First-principles data

Task: estimate the DFT-PBEsol result for Pb$_\text{Al}$ in scandium aluminum arsenide (ScAl$_2$As$_3$) (P$\bar{6}$m2) (25% Pb doping).
Answer: unit-cell edge length a 3.789 Å, lattice parameter c 9.729 Å, mean distance between the dopant and its 8 nearest neighbours 3.146 Å and relative change in mean atomic volume 7.692 %

Q: What does r²SCAN+rVV10 give for Br$_\text{Te}$ in SnSiTe (P4/nmm) (1-in-8 replacement)?
A: The unit-cell edge length a is 3.738 Å, the lattice parameter c is 10.72 Å, the mean distance between the dopant and its 4 nearest neighbours is 3.087 Å and the relative change in mean atomic volume is -0.120 %.